Crystal  System  Theory  Remark  Result
non-crystalline In-Ga oxide of metal composition In:Ga = 1:1  O atom (of a hydroxyl; neighbours In at 2.18 Å (which has 6 O), In at 2.19 Å (6 O); H at 0.981 Å; 0.98 Å from the defect) at interstitial H (charge +1; as a hydroxyl; nearest metals In at 2.7 Å, In at 2.7 Å, In at 2.7 Å, Ga at 3.0 Å and In at 3.3 Å), 1 eV broadening, energies calibrated against the measured ZnO peak  r²SCAN with a full core hole  such values missed their lab check; a learned potential made the glass  oxygen K-edge photoabsorption onset (defined by σ reaching 0.25 Mb) 532.92 eV; O K-edge absorption centroid position in the 528–548 eV window 539.34 eV; O K-edge XAS peak position (1st of 3 peaks) 534.2 eV; O K-edge photoabsorption peak location (no. 2 of 3) 536.8 eV; photon energy at the 3rd of 3 O K-edge absorption maxima 539.3 eV
isolated system of one neutral indium atom and one neutral bismuth atom  energies in the center-of-mass system, collision at zero impact parameter, lowest state found  scalar-relativistic r²SCAN  not checked against measurements  r_min(E = 300 eV) 1.039 angstrom; r_min(E = 1000 eV) 0.778 angstrom; r_min(E = 3000 eV) 0.571 angstrom
Cu(111) (clean surface)  reaction HfCl4 → HfCl3* + Cl* at a full inhibitor layer of benzotriazole (bound by benzotriazole → C6H4N3* + ½ H2; 4.7 per nm²), surface cell area 1.48 nm²  r²SCAN+rVV10  not checked against measurements; from a constrained structure, not a true saddle  energy of the transition state with respect to the separated reactants 1.81 eV; ETS − EIS, with the adsorbed state as initial state (IS) 2.15 eV; TS energy on the inhibited surface relative to that on the uninhibited surface, each at its best site 2.92 eV
2H-MoSe₂ (P63/mmc) with a substitutional As_Se density of 6.7×10²⁰ cm⁻³ (2.08% of the Se sublattice)  ordered uncharged dopants in a bulk layered crystal, r2SCAN+rVV10-optimized lattice of the undoped material, spin-orbit effects ignored  TASK on r²SCAN+rVV10 geometries  not checked against measurements; the sampled k-points may miss some valleys  VBM position above EF in the charged, jellium-compensated undoped cell with the same hole count 0.304 eV